Computed values

At the r²SCAN level, PtRh2Te2 (Ibam) shows an avg. Bader vol. (Pt) of 18.5 Å^3, an avg. Bader vol. (Rh) of 17.3 Å^3 and an avg. Bader vol. (Te) of 20.5 Å^3.